AuInSb (F-43m) / hybrid DFT (HSE06) / density of states N(E) averaged over approximately E_F ± 0.4 eV: 0.456 states/eV per atom
La3Pd3PtGa4 (Imm2) / PET-MAD-S 1.6 (machine-learned potential) / bulk modulus B: 78 GPa
Na3TeF (R-3m), substitutional Sb impurity at the Te site (SbTe), 1 in every 7 substituted / DFT (PBEsol) / computed largest energy gap near the Fermi level: 1.782 eV / computed gap between the highest occupied and lowest unoccupied levels: 0.000 eV
MgLaAg2 (P6_3/mmc), substitutional Au impurity at the Ag site (AuAg), 1 in every 16 substituted / mBEEF / density of states N(E) averaged over approximately E_F ± 0.4 eV: 0.696 states/eV per atom
Nb2TaVGe4Sb4 (I4mm) / PET-OMat-S (machine-learned potential) / polycrystalline transverse sound velocity: 2.875 km/s / Debye temperature Θ_D from the average sound velocity: 355.6 K
HfTiPt2Se6Te2 (P1) / r2SCAN+D3(BJ) / computed energy gap: 0.0 eV
B2 CoGa, substitutional Fe impurity at the Ga site (FeGa), 1 in every 16 substituted / DFT (r2SCAN) (remark: doubtful: the reference from which the result counts may be unsound) / energy of substitution: -0.5 eV
MgIn2SeSTe2 (P1) / PBE0-1/3 / bulk modulus B: 28 GPa
In5P3S3 (Pmm2) / DFT (PBEsol) / orientationally averaged effective hole mass (harmonic average): 1.068 m_e / 50th-percentile optical transition energy: 4.344 eV
CoZnSn (Ama2) / DFT (r2SCAN) / density of states N(E) averaged over approximately E_F ± 0.2 eV: 0.524 states/eV per atom
(10-11)-oriented RuIr4 surface (R-3m), 7.0-Å-thick slab / DFT (r2SCAN) / ⟨d_NN⟩: 2.605 Å / slab thickness between the outermost nuclei: 6.187 Å / separation of the closest pair of atoms: 2.582 Å
(110)-oriented CdSn3Te4 surface (P4/mmm), 12.4-Å-thick slab / HISS (remark: doubtful) / computed min. direct gap: 0.830 eV; vs lab value: CdSn3Te4 (rock salt, Fm-3m): optical gap = 0.8 eV (film, 298 K, direct, approximate, optical transmission)
Ho2Fe6BC3 (P-6m2) / DFT (PBEsol) / spin polarization P close to the Fermi level: -59.36 % / largest atomic spin magnetic moment: 3.691 Bohr magnetons
Mo2WPt6CuNi2 (Cmmm) / r2SCAN+rVV10 / atomic volume: 14 A^3/atom
PdCu4Sb (F-43m), neutral N interstitial (N_i), 24-atom cell, chemical potentials of the pure elements / hybrid DFT (HSE06) (remark: doubtful: it includes the strain energy of another functional's geometry) / formation energy E_f: 2.4 eV
Au8In2SnPbSb4 (Cmmm) / DFT (PBEsol) / density of states N(E) averaged over approximately E_F ± 0.4 eV: 0.432 states/eV per atom / ω_max(Γ) of the simulation cell: 141.3 1/cm / E_mix (ref. Au4InSnSb2 and Au4InPbSb2, both I4/mmm): -1.850 meV atom⁻¹